Compound	System	Theory	Remark	Result
clean (0001) face of Al$_2$O$_3$ in the alpha phase	surface Al atom (bonded to 3 O, and to Cl of the adsorbate; 0.3 Å above the adsorbate-free surface's top heavy atom; one of 3 alike) beside intact adsorbed TaCl5, surface coverage 0.73 nm⁻²	HSE06 ΔSCF on r2SCAN+rVV10 geometries	its lab check passed, but had no case like this; its calibration, in a metal, may not carry over	Al 2p3/2 XPS peak position on a binding-energy scale zeroed at the adsorbate-free surface's vacuum level and calibrated with one measured line 78.87 eV
pristine RuAl (110) facet	surface Al atom (bonded to 6 Ru and 3 Al, and to 2 C of the adsorbate; 0.3 Å below the adsorbate-free surface's top heavy atom) beside intact adsorbed NiCp2, surface coverage 1.00 nm⁻²	PBEsol ΔSCF on r2SCAN+rVV10 geometries	its lab check passed, but had no case like this; partly dissociated, with a bond stretched by over 18%; its calibration, in a metal, may not carry over	binding energy of the Al 2p3/2 photoemission line (zero at the Fermi level, calibrated using one measured line) 71.94 eV